We ran DFT (PBEsol) on LaNiC (lanthanum nickel carbide) (space group P42/mmc, no. 131) (compare: mixture) and found that its DFT energy gap at the PBEsol level is 0.00 eV.

We ran DFT (PBEsol) on BeGa2GeN4 (space group P-42m) (compare: mixture) and found that its DFT energy gap at the PBEsol level is 2.42 eV.